DFT-HSE06 gives Co on Hf's site in amorphous HfO2 (mean over sites) (remark: this method missed its lab check; a learned potential made the glass; only 2 of 6 sites gave a value) a vertical level above valence band (charge -1 to 0) of 0.14 eV and a vertical level below conduction band (charge -1 to 0) of 5.56 eV.